{"formula": "polar orthorhombic (Pca21) Hf₀.₅Zr₀.₅O₂ with Ce on 12.5% of the cation sites", "case": "stress-free, one quasi-random Hf14Zr14Ce4O64 cell, uniform polarization reversal through the tetragonal structure", "xc": "HSE06 on r2SCAN+rVV10 geometries", "calculated band gap (at the transition state) [eV]": 4.0}